Computed values

Task: estimate the rev-vdW-DF2 with spin-orbit coupling result for monolayer GaSe-type AlTe on a polar monolayer of α-In2Se3-type In2S3 (1×1 on 1×1 cells, the polar layer strained to fit, the polar layer's dipole towards GaSe-type AlTe, which lies on its fourfold side) (remark: not checked against measurements).
Answer: vacuum-aligned VBM (upper-side vacuum as zero, at 0.23 of the Γ-to-K path) -5.380 eV, VBM weight on layer 1 from the bottom 17 %, VBM weight on layer 2 from the bottom 83 %, EC(Γ) − E_vac,top -4.634 eV, share of the CBM partial charge density in layer 1 from the bottom 75 % and share of the CBM partial charge density in layer 2 from the bottom 25 %

Q: What does optB86b-vdW give for a bilayer of WSiGeN4 (N-Si-N-W-N-Ge-N from the bottom) on MoSi2N4 in AbBcBbA BaAcAaB stacking (sites labeled bottom to top, uppercase for anions and lowercase for cations, strained to the same lattice parameter) (remark: not checked against measurements)?
A: The Ev vs. top-surface vacuum level is -5.792 eV and the conduction band minimum relative to the top vacuum level is -4.449 eV.

Q: What does DFT-LDA give for parallel-stacked bilayer GaS in the AbbA BccB configuration (under a normal load of 4 GPa, stacking sequence read from the bottom, uppercase = anion) (remark: not checked against measurements)?
A: The Ev vs. top-surface vacuum level is -5.821 eV and the conduction band minimum relative to the top vacuum level is -4.168 eV.